According to r²SCAN, a (11-20)-oriented surface of rhombohedral Ba2Rh2Zn in R-3m (film 4.4 angstroms in thickness) has a surface formation energy of 0.64 J m⁻².
According to PET-MAD-S 1.6+D3(BJ) (machine-learned potential), the (010) surface of Cd2ZnSeTe2 in Cmc21 (11.4 Å film) has a surface formation energy of 0.40 J m⁻².
At the HISS level, a (010)-oriented surface of orthorhombic RhNi3Si2 in Pmc21 (film 13.8 angstroms in thickness) (remark: doubtful: it includes the strain energy of another functional's geometry) shows a surface formation energy of 2.40 J m⁻².
According to PET-OMat-S+D3(BJ) (machine-learned potential), the (010) surface of YWN3 in Ama2 (14.5 Å film) has a surface formation energy of 1.28 J m⁻².
At the HSE06 level, a (100)-oriented surface of tetragonal YTi2Al4 in I4/mmm (film 3.4 angstroms in thickness) (remark: doubtful: it includes the strain energy of another functional's geometry) shows a surface formation energy of 1.88 J m⁻².
At the HSE06 level, a (10-10)-oriented surface of hexagonal Y3Au2Ag3 in P-62m (film 6.4 angstroms in thickness) (remark: doubtful: it includes the strain energy of another functional's geometry) shows a surface formation energy of 1.34 J m⁻².
According to PET-OMat-S (machine-learned potential), a (110)-oriented surface of tetragonal FeCo5 in P4/mmm (film 5.2 angstroms in thickness) has a surface formation energy of 2.60 J m⁻².
At the SevenNet-0 (machine-learned potential) level, a (11-20)-oriented surface of hexagonal Mg3Pd in P63/mmc (film 11.5 angstroms in thickness) shows a surface formation energy of 0.65 J m⁻².
According to r²SCAN, the (110) surface of Hg2As3Br in C2/c (12.1 Å film) has a surface formation energy of 0.26 J m⁻².
At the PET-OMat-S (machine-learned potential) level, a (110)-oriented surface of cubic Ti3Ru in Fm-3m (film 11.0 angstroms in thickness) shows a surface formation energy of 1.67 J m⁻².
According to HSE06, a (001)-oriented surface of monoclinic K2VBr6 in C2/m (film 5.9 angstroms in thickness) has a surface formation energy of 0.05 J m⁻².
According to PET-OMat-S (machine-learned potential), a (010)-oriented surface of monoclinic AgCuSnTe3 in P21/m (film 6.4 angstroms in thickness) has a surface formation energy of 0.30 J m⁻².